* dissociation of adsorbed WO2Cl2 into WOCl2* and O* on Si-terminated WSi2(112) (tetragonal phase) bearing 4.0 N(CH3)2 per nm², 1.24 nm² surface supercell: optB88-vdW//rev-vdW-DF2 (remark: the same calculation in rev-vdW-DF2 missed its lab check on clean surfaces' barriers; the surface itself rearranges; the layer rearranges into a higher form than its reference, and a lower one may exist) activation barrier from the adsorbed reactant 0.86 eV, energy of the transition state less that on the clean surface, both relative to the gas 1.20 eV
* a-InZnO (In:Zn = 1:1), O atom (bonded to 1 In and 2 Zn at 1.87 to 2.11 Å), non-defective cell, melt-quench realization 5: HSE06 on r²SCAN geometries (remark: such values missed their lab check; a learned potential made the glass) quadrupole coupling C_Q of ¹⁷O 5.27 MHz
* monoclinic ZrO2 (P21/c), Ag on Zr's site, charge 0, spin 1/2, about C1 symmetry, nucleus: O with 3 Zr at 2.08 to 2.18 Å and 1 O at 2.36 Å, 2.36 Å from the atom with the most spin: HSE06 (remark: a lower, rearranged state exists) principal ¹⁷O hyperfine value (smallest in size) -5.78 MHz, principal ¹⁷O hyperfine value (middle in size) -6.49 MHz, principal ¹⁷O hyperfine value (largest in size) -95.0 MHz, core-polarization part of the isotropic ¹⁷O hyperfine coupling 25.2 MHz
* breaking of the Si-Ge bond in a cluster model of SiGe, SiH(GeH3)(OH)-GeH3, by HF with H3O⁺ participation in the aqueous phase, associative mechanism, 3 additional explicit waters, preformed etchant complex at 1 mol/L: PBE0-D3(BJ)/SMD//B3LYP-D4 (remark: this method missed its lab check) Gibbs energy of the reactant complex relative to the separated reactants (25 °C) 16.9 kJ/mol, Gibbs energy of the first transition state relative to the separated reactants (Si-F forms and 2 H transfers, 25 °C) 49.6 kJ/mol, Gibbs energy of the intermediate relative to the separated reactants (adduct, 25 °C) 26.7 kJ/mol, Gibbs energy of the second transition state relative to the separated reactants (Si-Ge breaks and 2 H transfers, 25 °C) 97.8 kJ/mol, Gibbs energy of the product complex relative to the separated reactants (25 °C) -67.9 kJ/mol
* 4H-SiC, complex formed by a Si antisite on the C site and the O interstitial, 4H polytype, charge -1, spin 1/2, on the hexagonal site of C, about Cs symmetry, nucleus: C with 4 Si at 1.88 to 1.89 Å, 3.22 Å from the atom with the most spin: HSE06 (remark: this charge is never the stable one) principal ¹³C hyperfine value (smallest in size) 26.4 MHz, principal ¹³C hyperfine value (middle in size) 26.6 MHz, principal ¹³C hyperfine value (largest in size) 39.1 MHz, core-polarization part of the isotropic ¹³C hyperfine coupling -3.67 MHz
* amorphous InGaZnO4 of low density (5.24 g/cm³), O atom (neighbours Ga at 1.82 Å (which has 4 O), Zn at 1.99 Å (3 O), In at 2.11 Å (5 O); 3.1 Å from the defect) at an O vacancy with one H 2.5 Å away (charge 0; as H on metal; the missing O was bonded to 1 Ga and 2 Zn; the metals nearest to the vacant site are Ga at 1.7 Å, Zn at 1.8 Å, Zn at 2.2 Å, Ga at 3.5 Å and Zn at 3.6 Å): LAK on r²SCAN geometries (remark: not checked against measurements; a learned potential made the glass; this form is never the stable one in HSE06) isotropic ¹⁷O hyperfine coupling -49.8 MHz, principal ¹⁷O hyperfine value (smallest in size) -40.7 MHz, principal ¹⁷O hyperfine value (middle in size) -41.0 MHz, principal ¹⁷O hyperfine value (largest in size) -67.6 MHz
* SiHI2 adsorbed on Si-terminated IrSi(011) (axes b < a < c) precovered with 8.3 I per nm², 1.57 nm² cell: RPBE//rev-vdW-DF2 (remark: the same calculation in rev-vdW-DF2 missed its lab check on clean surfaces; the layer rearranges into a higher form than its reference, and a lower one may exist; an adsorbed state may be short-lived) formation energy (against HI(g), SiH4(g) and H2(g)) 1.05 eV, change in adsorption energy from the clean surface (positive if weaker) 3.36 eV
* bare (101)-oriented anatase TiO2 substrate, ordered monolayer of the thiol C6H6S (R-SH → RS* + H*, R = phenyl, H* on a surface anion), 5.17 × 10¹⁴ molecules/cm², 2 per cell: rev-vdW-DF2 (remark: this kind of calculation missed its lab check; such changes were mostly too negative; not every molecule is bonded to the surface; protons moved, so the layer isn't quite the equation's product) change in work function on coating (the step in the vacuum level, with no band bending) -1.34 eV
* gaseous Ni(SiHCl2)(acac), acac: acetylacetonate: r²SCAN-D4//ωB97X-D3(BJ) (remark: a ground state's spin is unsure) energy of the triplet relative to the singlet 22.0 kJ/mol
* alpha-Al2O3, complex formed by a C atom occupying an Al lattice site and an O monovacancy, total magnetization (μB): 1 for q = 0, 2 for q = -1: DD-r²SCAN (remark: it has rearranged away from the named sites; one charge is never the lowest (negative U); the same atoms are lower as another defect; one vibration describes it poorly; such values missed their lab check) Huang Rhys factor (charge 0, from the geometry of charge -1) 22, effective phonon energy (charge 0, along the 0/-1 configuration coordinate) 94 meV, Huang Rhys factor (charge -1, from the geometry of charge 0) 68, effective phonon energy (charge -1, along the 0/-1 configuration coordinate) 58 meV
* HfO2/SiO2/Si(001), O atom (bonded to 1 Si at 1.69 Å and 3 Hf at 2.31 to 2.53 Å; 4.6 Å from the defect's centre; 1.1 Å into the amorphous HfO2 from the SiO2/HfO2 interface nearest the channel's upper face) at an O vacancy (charge +2; 0.1 Å into the amorphous SiO2 from the SiO2/HfO2 interface nearest the channel's upper face) in a stack: r²SCAN ΔSCF on HSE06 geometries (remark: atoms' shifts narrowly missed their lab check; one small model of the interface; includes a wider rearrangement of the stack; a final state kept from drawing electrons into an empty level; includes this model's interface dipole) core-level O 1s binding-energy shift (relative to the mean line inside the amorphous SiO2 on the channel's upper face without the defect) 0.01 eV
* amorphous Ta2O5 with 4.7 OH/nm², reaction O-Zr(NEtMe)3* + H2O → O-Zr(NEtMe)2(OH)* + HNEtMe (co-reactant's ligand exchange; following O-H* + Zr(NEtMe)4 → O-Zr(NEtMe)3* + HNEtMe; the grafted Zr is bonded to one O and one OH of the surface), surface cell area 1.27 nm²: ωB97M-V//r²SCAN+rVV10 (remark: r2SCAN+rVV10 missed its lab check on barriers; a barrierless path may exist; a higher saddle may lie on the way; a lower path may exist; one patch of a glass that a learned potential made; other bonds change too; the saddle covers only a later part of the step; the saddle covers only part of the step) reverse barrier (from the adsorbed products) 0.19 eV
* substitutional Zn at the Ti site 5.1 Å below the Si/Ti-terminated TiSi(210) surface, axes b < c < a: rev-vdW-DF2 (remark: this method missed its lab check on pure metals) substitution energy (Zn taken from solid Zn, Ti returned to solid Ti) 3.15 eV
* β-Si3N4(0001) with 6.0 NH2 and 6.0 NH per nm², then modified (NH2 replaced by Br: 0.7 per nm²), recoil ejection of Br from the surface, PKA: Br with 1 Br–Si bond to the surface, depth from topmost atom: 0.28 Å, direction: outward normal, cell: 1.50 nm², temperature: 0 K: PBEsol on r²SCAN geometries (remark: not checked against measurements) frozen-atom removal energy (to take neutral Br far away with every atom frozen) 4.55 eV
* Nb at the coincidence interface of Ru(0001) with Si-terminated 3C-SiC(111), most stable site, one solute atom per 0.76 nm², matched at 4:3 surface cells, rotated by 30°, SiC strained by 1.4% and 1.4%: r2SCAN (remark: an idealized interface, with no sites tried inside the SiC) shortest Nb-C distance from the solute 2.47 Å, shortest Nb-Ru distance from the solute 2.68 Å, shortest Nb-Si distance from the solute 2.77 Å, Bader charge of the Nb solute 1.34 e, Voronoi volume of the Nb solute 14.7 Å³
* α-cristobalite SiO2(101) with 4.9 NH2 per nm², etch step (*O)SiF3 + H2O(g) → *OH + SiF3(OH)(g) (H2O breaking the last Si-O back bond; once the site has reacted with 2 HF), 1.63 nm² cell: HSE06-D3(BJ)//r²SCAN+rVV10 with a ωB97M-V cluster correction (remark: not checked against measurements; a better way to the gas may need less; the surface is metastable, as it has a lower form) desorption energy of the gaseous product 0.83 eV
* thermal ALD of Mo on Mo(110) using Mo(CO)6 and CH3OH, doses: 10 Pa for 2 s then 100 Pa for 10 s, with 5 s purges: a mean-field microkinetic model on optB88-vdW//rev-vdW-DF2 (worse than guessing on published processes) (remark: this model missed its lab check; the model has no sink for the precursor's carbon, so any that stays limits growth; saturation is unsure, as dense layers rebuild the surface; unlimited, CVD-like growth from an endless supply of gas, with solid C favoured; not yet steady) net Mo growth per cycle (300 °C) 190 atoms/nm²
* nitrided SiO2 on the (0001) and (000-1) faces of 4H-SiC, Si atom (bonded to 4 O at 1.61 to 1.75 Å; 2.5 Å from the defect's centre; 4.6 Å into the amorphous SiO2 from the interface at the Si face (0001) of 4H-SiC) at an O vacancy (charge +1; spin moment 1 μB; 5.4 Å into the amorphous SiO2 from the interface at the C face (000-1) of 4H-SiC) in a stack: PBEsol ΔSCF on HSE06 geometries (remark: atoms' shifts narrowly missed their lab check; one small model of the interface; the carrier is trapped on other atoms nearby; the frozen core made Si's shifts 12% too large in test molecules; includes this model's interface dipole; not converged with the cell's size) initial-state part of the Si 2p shift (relative to the mean line inside the 4H-SiC without the defect) 2.78 eV
* cleavage of the Si–Br bond in SiH2(SiH3)–Br (a cluster model of halogen-etched silicon) by HF in aqueous solution, 3 extra explicit H2O, [etchant] = 1 M, associative pathway: DLPNO-CCSD(T)/CBS//B3LYP-D4 plus ωB97M-V/SMD solvation (remark: this method missed its lab check; the change with temperature is unreliable; rough, as its top isn't a saddle) log10 of the Eyring rate per bond in s⁻¹ (80 °C, 1 mol/L of etchant) 6.2
* HfO2(-111) (monoclinic, hydroxylated, 2.3 terminal OH nm⁻² + 2.3 bridging OH nm⁻²), N atom (in C8H19N2OW; bonded to C and W) of the adsorbed product of the step O-W(NtBu)2(NMe2)* + H2O → O-W(NtBu)2(OH)* + HNMe2 (earlier: W(NtBu)2(NMe2)2 binds at O-H and loses NMe2 as HNMe2), coverage 0.76 × 10¹⁴ cm⁻²: r²SCAN+rVV10 (remark: the product may have lower forms) bond length N-C 1.43 Å, bond length N-W 1.75 Å, height above the adsorbate-free surface's top heavy atom 2.4 Å
* one O2 molecule on suspended graphene containing a double vacancy whose 4 edge atoms are replaced by O, translocation transition state: r²SCAN+rVV10 distance of its centre of mass from the sheet's mid-plane 0.00 Å, lateral distance of its centre of mass from the defect's centre 0.00 Å, acute angle between the molecule's axis and the sheet's normal 26 degrees, Bader charge of the molecule -0.03 e, shortest distance from the molecule's O to the sheet's O 2.27 Å, O-O bond length in the molecule 1.222 Å
* gas-phase ligand exchange between PtHF5 and SiH4 to form PtH2F4 and SiH3F: r²SCAN-D4//ωB97X-D3(BJ) (remark: not checked against measurements; a species has a lower, rearranged form; strong spin-orbit coupling is left out) reaction enthalpy at 298 K -472.4 kJ/mol
* Al(CH3)F2 adsorbed on Rh(100): detailed balance with unit sticking on r²SCAN+rVV10//rev-vdW-DF2 (remark: the same calculation in rev-vdW-DF2 missed its lab check on binding energies; some starts fell apart, so it may be short-lived) log10 of the desorption rate constant in s⁻¹ (200 °C) -0.2, log10 of the desorption rate constant in s⁻¹ (300 °C) 2.6, log10 of the desorption rate constant in s⁻¹ (400 °C) 4.6
* a-GaZnO (Ga:Zn = 5:1), O atom (bonded to 3 Ga; to 2 Ga without the defect; 2.85 Å from the defect) at interstitial H (charge -1; as a hydroxyl; nearest metals Ga at 2.4 Å, Ga at 2.6 Å, Ga at 2.7 Å, Zn at 3.0 Å and Ga at 3.2 Å): LAK on r²SCAN geometries (remark: such values missed their lab check; a learned potential made the glass; metals trap two of the electrons) quadrupole coupling C_Q of ¹⁷O 5.03 MHz
* amorphous Ga2O3, Ga atom (neighbours O at 1.83, 1.84 and 1.92 Å; H at 1.60 Å; nearest metal Ga at 3.06 Å; 1.6 Å from the defect) at an O vacancy holding two H (charge +2; as one H on metal and a hydroxyl; the missing O was bonded to 3 Ga; nearest metals Ga at 1.9 Å, Ga at 2.3 Å, Ga at 2.5 Å, Ga at 2.7 Å and Ga at 2.9 Å): r²SCAN ΔSCF (remark: not checked against measurements; a learned potential made the glass; without the cell's charged background, about 0.2 eV higher per unit of positive charge) core-level Ga 2p binding-energy shift (relative to its element's mean in the defect-free film) -0.34 eV
* La/W co-substituted rutile TiO2 (2 La and 1 W per 16 f.u., each replacing one Ti), most stable configuration found, fully relaxed cell, P1 symmetry: PBEsol (remark: not checked against measurements; the rutile cell is partly reconstructed; the rutile cell can't hold a distortion that may lower it) lowest zone-center optical phonon (48-atom cell, no LO-TO splitting) 48 cm-1, highest zone-center optical phonon (48-atom cell, no LO-TO splitting) 911 cm-1
* one Ni interstitial in FSG (SiOF) with 7% F, defect charge -1, EF at mid-gap, mean over cells (lowest-energy site in each): HSE06 on r²SCAN geometries (remark: not checked against measurements; the glass is a bond-switching model) solution energy (against a free Ni atom) 1.08 eV
* single Re adatom on bare CoSi2(111), ending in a Si-Co-Si trilayer, unreacted adsorbed state: r²SCAN+rVV10 (remark: this method missed its lab check) binding energy against the free atom (positive if bound) 7.48 eV
* Nb, Be on a lattice site: PBEsol (remark: this method makes the host too soft in shear; a doubtful electronic state; this method missed its lab check) change in formation energy at a hydrostatic volume change of -1.5% -125 meV, change in formation energy at a hydrostatic volume change of +1.5% 116 meV, change in formation energy at -2% biaxial strain in the (110) plane -116 meV, change in formation energy at +2% biaxial strain in the (110) plane 62 meV, change in formation energy at -1% strain under uniaxial stress along [100] -31 meV, change in formation energy at +1% strain under uniaxial stress along [100] 18 meV
* non-crystalline In–Ga–Zn oxide with [In]:[Ga]:[Zn] = 5:1:3, O atom (bonded to 2 In and 2 Zn; 3.73 Å from the defect) at an O vacancy (charge +2; the missing O was bonded to 2 In and 2 Zn; nearest metals In at 2.3 Å, In at 2.5 Å, Zn at 2.5 Å, Zn at 2.7 Å and Zn at 2.8 Å): r2SCAN (remark: such values missed their lab check; a learned potential made the glass; includes a lasting rearrangement of the glass) quadrupole coupling C_Q of ¹⁷O -1.66 MHz, field-gradient asymmetry η 0.18
* clean In0.5Ga0.5As(110), C atom (in CH3; bonded to 3 H, and to Ga of the surface) of reacted GaMe3 (split into C2H6Ga (on As) and CH3 (on Ga)), coverage 0.69 × 10¹⁴ cm⁻²: PBEsol ΔSCF on r²SCAN+rVV10 geometries (remark: not checked against measurements; the alloy is an ordered stand-in; other products may be lower) core-level C 1s binding-energy shift (relative to C bonded to 3 H and Ga in gaseous GaMe3) -1.66 eV
* cubic BN, complex formed by an O atom occupying a N lattice site and the H interstitial, charge +1, spin 1/2, about C3v symmetry, nucleus: N with 4 B at 1.52 to 1.58 Å, 3.26 Å from the atom with the most spin, mean of 3 alike: r²SCAN on HSE06 geometries (remark: this charge is never the stable one) quadrupole coupling eQVzz/h of ¹⁴N -0.44 MHz, net spin on the atom (in its Voronoi cell) 0.003 electrons